Simulation summary

formula & case & theory & remark & result \\
\hline
gaseous AlClI & name: chloroiodoaluminium & binary-encounter-Bethe (BEB) theory on Hartree-Fock orbitals with an ωB97M-V threshold & this method missed its lab check & maximum total electron ionization cross section σ_max 11.4 Å² \\
gaseous Sc(OH)(OEt)2 & name: diethoxo(hydroxo)scandium & binary-encounter-Bethe (BEB) theory on G0W0 levels//ωB97X-D3(BJ) & not checked against measurements & maximum total electron ionization cross section σ_max 21.7 Å²; electron energy at the peak of the ionisation cross section 80 eV \\
gaseous SiH3Ph & name: phenylsilane & binary-encounter-Bethe (BEB) theory on G0W0 levels//ωB97X-D3(BJ) & this method missed its lab check & maximum total electron ionization cross section σ_max 18.4 Å² \\
gaseous Zr(OtBu) & name: (tert-butoxo)zirconium & binary-encounter-Bethe (BEB) theory on G0W0 levels//ωB97X-D3(BJ) & not checked against measurements & maximum total electron ionization cross section σ_max 20.4 Å²; electron energy at the peak of the ionisation cross section 65 eV \\
gaseous RhI4 & name: rhodium tetraiodide & binary-encounter-Bethe (BEB) theory on G0W0 levels//ωB97X-D3(BJ) & not checked against measurements & maximum total electron ionization cross section σ_max 28.2 Å²; electron energy at the peak of the ionisation cross section 56 eV \\
gaseous Mo(OMe)3 & name: trimethoxomolybdenum & binary-encounter-Bethe (BEB) theory on G0W0 levels//ωB97X-D3(BJ) & not checked against measurements & maximum total electron ionization cross section σ_max 20.7 Å²; electron energy at the peak of the ionisation cross section 80 eV \\
gaseous MgBr(NH2) & name: amidobromomagnesium & binary-encounter-Bethe (BEB) theory on Hartree-Fock orbitals with an ωB97M-V threshold & this method missed its lab check & maximum total electron ionization cross section σ_max 9.57 Å² \\
gaseous TeO2 & name: tellurium dioxide & binary-encounter-Bethe (BEB) theory on G0W0 levels//ωB97X-D3(BJ) & this method missed its lab check & maximum total electron ionization cross section σ_max 7.63 Å² \\
gaseous ReO2Br & name: bromodioxorhenium & binary-encounter-Bethe (BEB) theory on G0W0 levels//ωB97X-D3(BJ) & not checked against measurements & maximum total electron ionization cross section σ_max 11.5 Å²; electron energy at the peak of the ionisation cross section 80 eV \\
gaseous ZnCl(NEt2) & name: chloro(diethylamido)zinc & binary-encounter-Bethe (BEB) theory on Hartree-Fock orbitals with an ωB97M-V threshold & this method missed its lab check & maximum total electron ionization cross section σ_max 18.3 Å² \\
gaseous Ta(NEtMe) & name: (ethylmethylamido)tantalum & binary-encounter-Bethe (BEB) theory on G0W0 levels//ωB97X-D3(BJ) & not checked against measurements & maximum total electron ionization cross section σ_max 19.2 Å²; electron energy at the peak of the ionisation cross section 62 eV \\
gaseous TiF2(OH) & name: difluoro(hydroxo)titanium & binary-encounter-Bethe (BEB) theory on G0W0 levels//ωB97X-D3(BJ) & not checked against measurements & maximum total electron ionization cross section σ_max 7.91 Å²; electron energy at the peak of the ionisation cross section 104 eV \\
gaseous PtOF2 & name: difluorooxoplatinum & binary-encounter-Bethe (BEB) theory on G0W0 levels//ωB97X-D3(BJ) & not checked against measurements & maximum total electron ionization cross section σ_max 9.29 Å²; electron energy at the peak of the ionisation cross section 101 eV \\
gaseous Ir(OH)2 & name: dihydroxoiridium & binary-encounter-Bethe (BEB) theory on G0W0 levels//ωB97X-D3(BJ) & not checked against measurements; a ground state's spin is unsure; spin-contaminated & maximum total electron ionization cross section σ_max 11.0 Å²; electron energy at the peak of the ionisation cross section 79 eV \\
gaseous CuEt & name: ethylcopper & binary-encounter-Bethe (BEB) theory on G0W0 levels//ωB97X-D3(BJ) & not checked against measurements & maximum total electron ionization cross section σ_max 10.6 Å²; electron energy at the peak of the ionisation cross section 86 eV \\
gaseous IrF & name: iridium monofluoride & binary-encounter-Bethe (BEB) theory on G0W0 levels//ωB97X-D3(BJ) & not checked against measurements & maximum total electron ionization cross section σ_max 8.32 Å²; electron energy at the peak of the ionisation cross section 78 eV \\